{"formula": "Rb3La2UTe6", "sg": "C2/m", "xc": "r²SCAN+rVV10", "nearest-neighbour U–Te distance [Å]": 3.20, "nearest-neighbour La–Te distance [Å]": 3.24, "nearest-neighbour Rb–Te distance [Å]": 3.64}